Computed values

Formula; Space group; System; Method; Result
B2 HfPt; Pm-3m; -; DFT (r2SCAN); magnetization M 0.00 Bohr magnetons per atom
MgSi; P21/m; -; DFT (r2SCAN); "shear modulus G 36 GPa; E 92 GPa"
Ca5Al6; #65; -; DFT (r2SCAN); "hyperbolic window width ΔE 0.31 eV; chroma C* 9; CIE 1976 lightness (L*) 82; a* -1; b* 8; lowest of the three principal plasma energies 2.17 eV"
PdAgAu; #65; spin-orbit: if heavy; the bands' velocities (r²SCAN, with PBEsol's spin-orbit correction); Drude plasma frequency calculated with r2SCAN 5.78 eV
Li13I17; #42; -; DFT (r2SCAN); high-frequency dielectric constant ε∞ 4.04
Ba14CoHf12TaO42; P3m1; (0001) surface, no spin; r²SCAN+rVV10; γ_surf 2.41 J/m^2
TiNbN2; #123; -; DFT (r2SCAN); "shear modulus G 173 GPa; E 437 GPa"
LuAgMgTe3; P63mc; -; DFT (r2SCAN); "ρ 5.99 g cm⁻³; energy above the convex hull of competing phases 28 meV/atom; cohesive energy (E_coh) 3.62 eV/atom"
Co3Be4B2; #189; -; DFT (r2SCAN); formation energy per atom -0.16 eV/atom
Be2BPN4; #82; temperature: 300; Boltzmann equation in PET-MAD, on a structure that the potential relaxed and DFT didn't; "average phonon thermal conductivity at room temperature from Boltzmann transport with an ML potential 259.31 W m-1 K-1; largest principal value of the lattice thermal conductivity tensor at room temperature (machine learning interatomic potential, phonon BTE) 263.94 W m-1 K-1; MLIP-BTE phonon thermal conductivity at room temperature, minimised over all directions 256.99 W m-1 K-1; κL anisotropy (max/min) at room temperature from the phonon BTE with an ML potential 1.03; mean phonon thermal conductivity κph at room temperature for isotopically pure material (Boltzmann transport, machine-learned force field) 270.10 W m-1 K-1; MLIP-predicted mean relative line width of the phonon modes at room temperature from the Peierls-Boltzmann equation 0.11 %"
KNa4Ca4(AsO4)4F; #82; -; PBEsol, quasi-harmonic to first order; "PBEsol coefficient of linear thermal expansion (CLTE) at room temperature, averaged over the three axes 19.0 ppm/°C; average Grüneisen parameter at room temperature (PBEsol) 1.47; PBEsol thermal pressure coefficient at room temperature 3.60 MPa/K"
AuAsTe; C2/c; temperature: 300; Boltzmann equation in r²SCAN+rVV10; "orientation-averaged phonon thermal conductivity at room temperature from r²SCAN Boltzmann transport calculations 3.78 W m-1 K-1; κ_lat along the lowest-conductivity axis (T = 300 K, BTE, r²SCAN) 1.95 W m-1 K-1; κL anisotropy (max/min) at room temperature from the r²SCAN phonon BTE 2.61; average phonon broadening relative to mode frequency at room temperature from the BTE with the r2SCAN functional 0.85 %; relative coherence contribution to the lattice thermal conductivity at room temperature (BTE, r2SCAN) 1.60 %"
V2C; #62; -; DFT (r2SCAN); "shear modulus G 133 GPa; E 339 GPa"
GdYH2O2; I-42d; -; DFT (r2SCAN); mean atomic volume 12.6 A^3/atom
PbNiO3; #148; -; r²SCAN+U; "shear modulus G 64 GPa; E 168 GPa"
(SOF3)(BF4); #156; -; BSE on r²SCAN; "X-ray linear dichroism (XLD) at the sulfur K edge 1.86 Mb; E_CBM − E_peak for the first S K-edge XANES peak (BSE) 6.3 eV"